Computed values

PrOBr(001) on Ge(110), fit 4 / r2SCAN+rVV10 with HSE06 band edges (remark: 4f levels left out) / valence offset (film less substrate): -3.02 eV / conduction offset (film less substrate): 1.69 eV
ZnF$_2$(110) on CdTe(100), fit 2 / r2SCAN+rVV10 with HSE06 band edges / valence offset (film less substrate): -3.88 eV / conduction offset (film less substrate): 0.981 eV
HgCdTe$_2$(001) [zincblende (100)] on MgF$_2$(100) / r2SCAN+rVV10 with HSE06 band edges / valence offset (film less substrate): 6.14 eV / conduction offset (film less substrate): -3.06 eV
R-3m NaYS2(10-14) on Fm-3m BaS(100) / r2SCAN+rVV10 with HSE06 band edges / valence offset (film less substrate): -0.0115 eV / conduction offset (film less substrate): 0.105 eV